La3Cs3Si2Br4 [Cc]
functional: PET-OMat-S+D3(BJ) (machine-learned potential)
mean atomic volume: 39.8 A^3/atom

CsSbP2 [Fd-3m]
functional: LDA
DOS within ~0.2 eV of E_F: 0.867 states/eV per atom

strontium aluminum niobate [P4/mmm], -3% biaxial strain parallel to (100), zero out-of-plane strain
functional: PW91
remark: doubtful
hole effective mass (harmonic mean over directions): 1.222 mₑ

vanadium pentoxide [Cmmm], fixed Ta2O5 cell
functional: PBEsol
DOS within ~0.2 eV of E_F: 0.315 states/eV per atom

tin antimonide [P-6m2], fixed PbSb cell
functional: LDA
DOS within ~0.2 eV of E_F: 0.582 states/eV per atom

SnZrS3Se [P3m1], -3.6% biaxial strain parallel to (0001), zero out-of-plane strain
functional: HSE06
remark: doubtful: the step to a band edge, which was taken from another method's bands, may not hold here
computed electronic band gap: 0.59 eV

Cu5In3O4 [C2], (001) biaxial strain, ε = -2%
functional: PBEsol
mean atomic volume: 16.0 A^3/atom

strontium gallium tantalate [I4/m], (001) biaxial strain, ε = -0.5%
functional: PBE
electron effective mass m*: 1.40 mₑ

rhombohedral molybdenum disulfide, at a pressure of 0.5 GPa
functional: PBE+D3(BJ)
computed electronic band gap: 0.73 eV

Al8P7As [R3m]
functional: PET-OMAD-S (machine-learned potential)
remark: without LO-TO splitting
highest phonon wavenumber at q = 0 (without LO–TO splitting): 464 cm-1

copper antimony disulfide [Pnma], [001] axis strained by +1%, remaining dimensions unchanged
functional: PBEsol
average nearest-neighbour interatomic distance: 2.324 Å
minimum first-shell distance around Cu: 2.262 Å
first-shell Cu bond distance (max.): 2.292 Å

Ge2Ga2Te5 [P-3m1], -2% biaxial strain in the (0001) plane
functional: rev-vdW-DF2
unit-cell edge length a: 4.039 Å
length of lattice vector c: 16.94 Å
density: 6.400 g/cc
average nearest-neighbour interatomic distance: 2.820 Å
minimum first-shell distance around Ga: 2.722 Å
first-shell Ga bond distance (max.): 3.073 Å

CdPbO2, sheet
functional: PBE+D3
remark: doubtful
ionization energy: 3.98 eV

antiperovskite AlSc3C, fixed Sc3GaC cell
functional: PBE
remark: without LO-TO splitting
highest phonon wavenumber at q = 0 (without LO–TO splitting): 463 cm-1

TiGeO4 [Pmn2_1]
functional: PBE
computed electronic band gap: 1.48 eV

ZrTiSi2 [Pmc21]
functional: PBE
mean atomic volume: 16.4 A^3/atom